First-principles data

[PBE] SnGe2Te3 (Cm): cell length a = 7.766 angstrom, unit-cell edge length b = 4.312 angstrom, lattice constant c = 10.65 angstrom
[PBE] ferroelectric lithium metatantalate (R3c): cell length a = 5.191 angstrom, lattice constant c = 13.91 angstrom, crystal density = 7.238 g cm⁻³, mean NN distance = 1.956 angstrom, average distance from Li to its 6 nearest neighbors = 2.187 angstrom [measured: a = 5.154, c = 13.784 Å (rhombohedral R3c), density = 7.45 g/cm³ (3m, single crystal)]
[PBE] BiSbI6, two-dimensional crystal: cell length a = 7.744 angstrom, mean NN distance = 3.068 angstrom, vertical distance between the top and bottom atoms = 3.611 angstrom, average distance from I to its 2 nearest neighbors = 3.090 angstrom
[PBE] Mo (molybdenum): cell length a = 3.160 angstrom, crystal density = 10.10 g cm⁻³, mean NN distance = 2.737 angstrom, minimum distance between any two atoms = 2.737 angstrom [measured: a = 3.14 Å, density = 10.2 g/cm³ (cubic)]
[PBEsol] ZnSnN2 (P-6m2): cell length a = 3.630 angstrom, lattice constant c = 4.487 angstrom, crystal density = 6.878 g cm⁻³, mean NN distance = 2.096 angstrom, minimum distance between any two atoms = 2.096 angstrom
[PBE+D3(BJ)] 2H-MoSSe (P63mc), P substituting for S, under +1.5% of biaxial strain in the (0001) plane, 1 in 8: cell length a = 3.260 angstrom, lattice constant c = 12.10 angstrom, average bond length at the dopant site (3 nearest neighbors) = 2.411 angstrom, change in cell volume per atom = -1.626 %
[PBEsol] trigonal indium gallium aluminum phosphide (InGaAlP3) (P3m1): cell length a = 3.952 angstrom, lattice constant c = 9.723 angstrom, crystal density = 3.844 g cm⁻³, mean NN distance = 2.386 angstrom, minimum distance between any two atoms = 2.352 angstrom
[PBE] hexagonal molybdenum monophosphide, substitutional S impurity at the P site, doped with 12.5% sulfur: cell length a = 3.246 angstrom, lattice constant c = 3.183 angstrom, average bond length at the dopant site (6 nearest neighbors) = 2.459 angstrom, change in cell volume per atom = 0.056 %